Calculated properties

Calculations on a surface Ta atom (bonded to 10 Ta, and to F and 3 C of the adsorbate; 0.1 Å above the adsorbate-free surface's top heavy atom) beside reacted hexafluorobutadiene (split into 4 × F (on Ta) and C4F2 (on Ta)) on Ta(110) (clean surface) (coverage 0.81 per nm²) with r2SCAN on r2SCAN+rVV10 geometries (remark: other products may be lower) yield a Bader charge on Ta in the ground state of 0.81 e and a net Bader charge of the core-ionized tantalum atom, core-hole charge included of 0.12 e.